Computed values

Calculations on Si substituting for In (site 3 of 3) in In3GaAl4As8 (Cm) (1 in 6) with SOGGA (remark: doubtful) yield a cell spin magnetic moment of 0.347 Bohr magnetons and a largest local magnetic moment (spin contribution) of 0.044 Bohr magnetons.
Calculations on Br on the Fe site (site 1 of 2) in Fe1 Si2 (Cmce, #64) (with 6.25% bromine) with DFT-PBEsol (remark: doubtful: the moment doesn't fit the electron count, so bands are partly filled on this k-mesh) yield a cell spin magnetic moment of 0.851 Bohr magnetons and a largest local magnetic moment (spin contribution) of 0.270 Bohr magnetons.
Calculations on a neutral N interstitial in Sn1 Te8 Ti4 (R-3m, #166) (26-atom simulation cell) with vdW-DF2 (remark: doubtful: the moment doesn't fit the electron count, so bands are partly filled on this k-mesh) yield a cell spin magnetic moment of 0.675 Bohr magnetons and a largest local magnetic moment (spin contribution) of 0.349 Bohr magnetons.
Calculations on a neutral vacant Ga site (site 1 of 3) in Al2 As7 Ga5 (Imm2, #44) (28-atom simulation cell) with r2SCAN+rVV10 (remark: doubtful: the moment doesn't fit the electron count, so bands are partly filled on this k-mesh) yield a cell spin magnetic moment of 0.778 Bohr magnetons and a largest local magnetic moment (spin contribution) of 0.179 Bohr magnetons.
With WC, we obtain for Cd substituting for Cu in CuCrO2 (Cmcm) (1 in 8) (remark: doubtful) a cell spin magnetic moment of 0.011 Bohr magnetons and a largest local magnetic moment (spin contribution) of 2.624 Bohr magnetons.
Calculations on Se on the Fe site in rhombohedral BiFeO3 (R3c, #161) (on 1 of 8 sublattice sites) with DFT-r2SCAN (remark: doubtful: the moment doesn't fit the electron count, so bands are partly filled on this k-mesh) yield a cell spin magnetic moment of 5.362 Bohr magnetons and a largest local magnetic moment (spin contribution) of 3.840 Bohr magnetons.
With DFT-r2SCAN, we obtain for Si on the N site in H3 N1 O6 Sr2 (P-62m, #189) (with 16.7% silicon) a cell spin magnetic moment of 1 Bohr magnetons and a largest local magnetic moment (spin contribution) of 0.051 Bohr magnetons.
With HISS, we obtain for Nb on the U site in Ge1 Te1 U1 (I4/mmm, #139) (with 25% niobium) a cell spin magnetic moment of 5.628 Bohr magnetons and a largest local magnetic moment (spin contribution) of 1.915 Bohr magnetons.
With MS0, we obtain for Cl on the O site in Ba1 Cu2 O4 (I41/a, #88) (on 1 of 16 sublattice sites) a cell spin magnetic moment of 1 Bohr magnetons and a largest local magnetic moment (spin contribution) of 0.500 Bohr magnetons.
With BEEF-vdW, we obtain for Ti on the Al site (site 2 of 2) in Al1 As4 In3 (Cm, #8) (on 1 of 6 sublattice sites) (remark: doubtful: the moment doesn't fit the electron count, so bands are partly filled on this k-mesh) a cell spin magnetic moment of 0.779 Bohr magnetons and a largest local magnetic moment (spin contribution) of 0.705 Bohr magnetons.
Calculations on Ni on the vanadium site in O4 V1 Y1 (I41/amd, #141) (on 1 of 8 sublattice sites) with r2SCAN+rVV10 yield a cell spin magnetic moment of 5 Bohr magnetons and a largest local magnetic moment (spin contribution) of 2.193 Bohr magnetons.
Calculations on Mn on the Si site in FeSi-type RuSi (on 1 of 16 sublattice sites) with r2SCAN0 yield a cell spin magnetic moment of 3 Bohr magnetons and a largest local magnetic moment (spin contribution) of 4.064 Bohr magnetons.